Computed values

r²SCAN run on ZrCuGeAs (P4/nmm), zinc replacing copper (Zn_Cu), 1 out of 8 finished: electronic density of states near the Fermi level (within about 0.4 eV) = 0.223 states/eV per atom
r²SCAN run on HfZr4TiN6 (P3m1), Sn substituting for Zr (site 1 of 4), 1 in 16 finished: electronic density of states near the Fermi level (within about 0.4 eV) = 0.350 states/eV per atom
HSE12s run on Sr2IrAuC (P4/mmm), Ba substituting for Sr, 1 in 12 finished: electronic density of states near the Fermi level (within about 0.4 eV) = 0.312 states/eV per atom
r2SCAN-L run on Sc8Cd3Ag (C2/m) finished: electronic density of states near the Fermi level (within about 0.4 eV) = 1.370 states/eV per atom
HSE06 run on TiNb2Ru4Al (R-3m), neutral antisite niobium on the titanium sublattice (Nb_Ti), 32-atom simulation cell finished: electronic density of states near the Fermi level (within about 0.4 eV) = 0.282 states/eV per atom
HISS run on Fe6Pt3PdNi2 (P4/mmm), chromium replacing iron (Cr_Fe) (site 1 of 3), 16.7% Cr doping finished: electronic density of states near the Fermi level (within about 0.4 eV) = 0.369 states/eV per atom, spin polarization near E_F = -29.89 %, total spin magnetic moment of the cell = 21.9 μ_B, largest single-site spin moment (m_max) = 3.446 μ_B
mBEEF run on Sr2Pt4PdGa3 (P-4m2) finished: electronic density of states near the Fermi level (within about 0.4 eV) = 0.436 states/eV per atom
LDA run on NbAl (P4/nmm) finished: electronic density of states near the Fermi level (within about 0.4 eV) = 0.711 states/eV per atom
r²SCAN run on AlIrCo4 (F-43m) finished: electronic density of states near the Fermi level (within about 0.4 eV) = 0.925 states/eV per atom, spin polarization near E_F = -61.67 %, largest single-site spin moment (m_max) = 1.875 μ_B
r²SCAN run on Re3As7 (Im-3m) finished: electronic density of states near the Fermi level (within about 0.4 eV) = 0.464 states/eV per atom
WC run on CrRu5 (P-62m) finished: electronic density of states near the Fermi level (within about 0.4 eV) = 0.933 states/eV per atom
r²SCAN run on HfMnInS3 (Cmcm), neutral missing sulfur atom (v_S) (4-fold site), 36-atom simulation cell (remark: not the ground state) finished: electronic density of states near the Fermi level (within about 0.4 eV) = 0.276 states/eV per atom, spin polarization near E_F = -69.20 %, total spin magnetic moment of the cell = 22.49 μ_B, largest single-site spin moment (m_max) = 3.965 μ_B
r²SCAN run on Nb5Fe4Si4 (I4/m) finished: electronic density of states near the Fermi level (within about 0.4 eV) = 0.633 states/eV per atom
HSE06 run on SrPd2GeP (I4mm), neutral antisite phosphorus on the palladium sublattice (P_Pd), 25-atom simulation cell finished: electronic density of states near the Fermi level (within about 0.4 eV) = 0.307 states/eV per atom
LDA run on Ta2GaC MAX phase (P63/mmc), In substituting for Ga, 1 in 8 finished: electronic density of states near the Fermi level (within about 0.4 eV) = 0.365 states/eV per atom
PBEsol run on Sc3Co2Pd (P4/mmm) finished: electronic density of states near the Fermi level (within about 0.4 eV) = 0.562 states/eV per atom, spin polarization near E_F = 9.46 %, largest single-site spin moment (m_max) = 0.545 μ_B
LDA run on Fe3Pd4Ni (C2/m), Co substituting for Pd, 1 in 16 finished: electronic density of states near the Fermi level (within about 0.4 eV) = 0.883 states/eV per atom, spin polarization near E_F = -57.34 %, total spin magnetic moment of the cell = 44.48 μ_B, largest single-site spin moment (m_max) = 3.016 μ_B
r²SCAN run on Pd3Cu2Sb (P2/m) finished: electronic density of states near the Fermi level (within about 0.4 eV) = 0.340 states/eV per atom
r²SCAN run on Fe7GaAl4 (P-3m1) finished: electronic density of states near the Fermi level (within about 0.4 eV) = 0.561 states/eV per atom, spin polarization near E_F = -42.34 %, largest single-site spin moment (m_max) = 2.659 μ_B
r²SCAN run on La2ScPt4Al3 (C222), tin replacing aluminum (Sn_Al) (4-fold site), 1 out of 9 finished: electronic density of states near the Fermi level (within about 0.4 eV) = 0.669 states/eV per atom
HSE06 run on SrZn4Si3 (P4/mmm), neutral antisite silicon on the zinc sublattice (Si_Zn), 32-atom simulation cell finished: electronic density of states near the Fermi level (within about 0.4 eV) = 0.155 states/eV per atom
r²SCAN run on Ag3In7Sn2 (P3m1) finished: electronic density of states near the Fermi level (within about 0.4 eV) = 0.367 states/eV per atom
PBEsol run on Cu2BiO4 (C2/c), tin replacing bismuth (Sn_Bi), 1 out of 4 (remark: doubtful: it relaxed to a cell whose proportions differ from the given one's by over 8%) finished: electronic density of states near the Fermi level (within about 0.4 eV) = 0.442 states/eV per atom, spin polarization near E_F = 11.64 %, total spin magnetic moment of the cell = 2.612 μ_B, largest single-site spin moment (m_max) = 0.283 μ_B
HSE06 run on Co2ZrSi2 (I4/mmm), In substituting for Co, 25% In finished: electronic density of states near the Fermi level (within about 0.4 eV) = 0.322 states/eV per atom